Ti6Sn2O (Fm-3m) by DFT (PBEsol) (remark: without LO-TO splitting) => highest optical phonon frequency at Γ 458 cm^-1